DFT results

NaSO2Br (P21/m), (010) face, 8.2-Å-thick slab; LDA (remark: doubtful: it includes the strain energy of another functional's geometry); surface energy: 0.27 J/m2
PtAuAgZn (P4mm), (110) surface, 8.1 Å film; PET-MAD-S 1.6 (machine-learned potential); surface energy: 1.30 J/m2
Z-phase CrNbN, (101) face, 11.1-Å-thick slab; HISS (remark: doubtful: it includes the strain energy of another functional's geometry); surface energy: 4.01 J/m2
barium hydride nitride (P-3m1), (11-20) face, 3.9-Å-thick slab; PBEsol; surface energy: 0.36 J/m2
Sn4AuPt (P4/mmm), (101) face, 7.6-Å-thick slab; PET-MAD-S 1.6 (machine-learned potential); surface energy: 0.54 J/m2
InPtMg (F-43m), (110) face, 6.7-Å-thick slab; mBEEF (remark: doubtful: it includes the strain energy of another functional's geometry); surface energy: 0.96 J/m2
ordered Hf0.5Ti0.5NiSi (R3m), (11-20) face, 4.0-Å-thick slab; PBEsol; surface energy: 2.41 J/m2
rutile germanium(IV) oxide (P42/mnm), (100) face, 4.4-Å-thick slab; LDA (remark: doubtful: it includes the strain energy of another functional's geometry); surface energy: 1.36 J/m2
Au4Nb (I4/mmm), (101) face, 8.6-Å-thick slab; PET-OMAD-S (machine-learned potential); surface energy: 1.55 J/m2
Pt2ScSi (Cmcm), (110) face, 10.3-Å-thick slab; SevenNet-0 (machine-learned potential); surface energy: 1.27 J/m2
YSc2Te4 (C2/m), (001) surface, 6.4 Å film; SevenNet-l3i5 (machine-learned potential); surface energy: 0.84 J/m2
NiCrP (Pnma), (001) face, 6.7-Å-thick slab; SevenNet-l3i5 (machine-learned potential) (remark: not the ground state); surface energy: 1.66 J/m2